Simulation summary

PBEsol on HSE06 geometries run on baddeleyite (zirconium dioxide), substitutional C on the O site adjacent to substitutional Nb on the Zr site (C_O–Nb_Zr), charge 0, spin 1/2, on the O site with 4 Zr at a mean 2.21 Å, about C1 symmetry, nucleus: Zr with 6 O at 2.04 to 2.32 Å and 1 C at 2.27 Å, 2.27 Å from the atom with the most spin (remark: hardly checked against measurements for such a metal; this charge is never the stable one; the isotropic part lacks core polarization) finished: axial ⁹¹Zr hyperfine coupling b (A∥ = a + 2b) = -5.24 MHz